Simulation summary

compound  symmetry  system  method  bulk modulus [GPa]
monoclinic Pt2AuCu2  C2/m, monoclinic  -  GGA-PBEsol  212
tetragonal Ca3SnS4  P4/mmm, tetragonal  -  GGA-PBEsol  61
rhombohedral Nb2PdC  R-3m, rhombohedral  -  HSE  213
tetragonal HfCuAl2  P4/mmm, tetragonal  -  HSE  117
cubic TiV3Ru4  Im-3m, cubic  -  GGA-PBEsol  261
tetragonal CaCdF4  P4/mmm, tetragonal  -  r²SCAN  102
cubic ZrRhBi  F-43m, cubic  -  MACE-MPA-0+D3(BJ) (machine-learned potential)  149
hexagonal MgNi2Cu3  P6/mmm, hexagonal  -  EAM (force field)  134
monoclinic InGaTe2S  Cm, monoclinic  -  PET-OMAD-S+D3(BJ) (machine-learned potential)  37
NbRhAg2  P4/mmm  on the lattice of NbRhCo2  PET-OMAD-S (machine-learned potential)  522
triclinic Cu2GaAlOSe3  P1, triclinic  -  SevenNet-0 (machine-learned potential)  31
orthorhombic Zr4PtCu  Cmmm, orthorhombic  -  MACE-MPA-0 (machine-learned potential)  144
CsRbLi2Se2  P4mm  -  GGA-PBEsol  21
rhombohedral In2Ga2AlN5  R3m, rhombohedral  -  PET-OMat-S (machine-learned potential)  145
Sn2As2Te5  P-3m1  -  rVV10  40
monoclinic Ga4As3P  Cm, monoclinic  -  r²SCAN  76